| formula | system | functional | Δμ_z per cell (surface with adsorbed products − initial surface, z pointing out of the surface) [e Å] |
|---|---|---|---|
| α-quartz SiO2(10-10) surface with 7.6 vicinal Si-OH groups per nm² | etch step (*O)2Si(OH)2 + H2O(g) → (*O)Si(OH)3 + *OH (H2O breaking the Si-O back bond; once the site has reacted with 1 H2O), 1.31 nm² cell | r²SCAN+rVV10 | 0.55 |